Calculated properties

Compound; Case; Method; Result
reactant complex of the gas-phase protolysis Ir(cod)Cp + HCOOH → Ir(HCOO)(cod) + CpH; "singlet; cod: 1,5-cyclooctadiene"; ωB97X-D3(BJ); "H–C distance (bond formed in the reaction) 2.65 Å; H–C Mayer BO (bond made in the reaction) 0.03"
transition state of the gas-phase protolysis Hf(N(CH3)2)3Cp + HCOOH → Hf(N(CH3)2)3(HCOO) + CpH; singlet path; ωB97X-D3(BJ); "distance between the H and C atoms of the bond being made 1.37 Å; MBO(H···C) for the bond being formed 0.47"
gas-phase protolysis Cu(P(CH3)3)Cp + HCOOH → Cu(P(CH3)3)(HCOO) + CpH; -; ωB97X-D3(BJ); "new H–C bond length in the second product 1.11 Å; Mayer bond order of the new H-C bond in the second product 0.92"
reactant adduct in the vapor-phase protolysis step Ga(C2H5)2Cl + HCl → Ga(C2H5)Cl2 + C2H6; singlet; ωB97X-D3(BJ); "H–C distance (bond formed in the reaction) 3.80 Å; H–C Mayer BO (bond made in the reaction) 0.00"